DFT results

bare W(100), one impact of a neutral 25 eV He atom, incident along the normal, on a line that passes 0.19 Å from W 1.5 Å below the top and 0.21 Å from W 4.7 Å below the top, slab at 0 K, at the moment of the greatest force on the projectile by r2SCAN+rVV10 on r2SCAN geometries (remark: not checked against measurements; one trajectory, not a mean) → E_pot − E_pot(slab at rest, projectile at ∞) 23.36 eV
Cl-terminated Si(100)-(2×1) (one Cl per dimer atom), one impact of a neutral 50 eV Ar atom, incident at 75° from the normal, on a line that passes 0.97 Å from Cl 1.9 Å above the top and 0.70 Å from Cl 1.9 Å above the top, slab at 0 K, at the moment of the greatest force on the projectile by PBEsol on r2SCAN geometries (remark: not checked against measurements; one trajectory, not a mean) → E_pot − E_pot(slab at rest, projectile at ∞) 5.80 eV
bare Pt(111) slab, one impact of a neutral 4 eV Xe atom, angle to normal: 45°, impact parameters: 0.94 Å and 1.90 Å (two top-layer Pt atoms), slab temperature: 0 K, time: at max. force on projectile by RPBE on r2SCAN geometries (remark: not checked against measurements; one trajectory, not a mean) → E_pot − E_pot(slab at rest, projectile at ∞) 1.81 eV
fluorinated monoclinic HfO2(-111) at a coverage of 18.3 F nm⁻², one impact of a neutral 50 eV Ar atom, incident along the normal, on a line that passes 1.14 Å from F 1.0 Å above the top and 1.30 Å from Hf 0.5 Å below the top, slab at 0 K, at the moment of the greatest force on the projectile by RPBE on r2SCAN geometries (remark: not checked against measurements; one trajectory, not a mean) → E_pot − E_pot(slab at rest, projectile at ∞) 23.06 eV
SiO2 (amorphous, 1.4 free OH/nm²), one impact of a neutral 5 eV H atom, incident along the normal, on a line that passes 0.34 Å from O 0.6 Å below the top and 1.46 Å from Si 1.2 Å below the top, slab at 0 K, at the moment of the greatest force on the projectile by r2SCAN meta-GGA (remark: not checked against measurements; one trajectory, not a mean; a learned potential made the glass) → E_pot − E_pot(slab at rest, projectile at ∞) 3.77 eV